1. reaction BCl(NH3)(g) → B(NH3)(g) + Cl(g): CCSD(T)//ωB97X-D3(BJ) (remark: not checked against measurements) bond dissociation energy at 0 K 4.88 eV
2. normal spinel Al2MgO4, B at an interstitial site: r2SCAN (remark: the spin is unsure; a lower state may be missing) local moment on the B atom (charge -1, in its PAW sphere) 0.58 μB, local moment on the B atom (charge -2, in its PAW sphere) 0.32 μB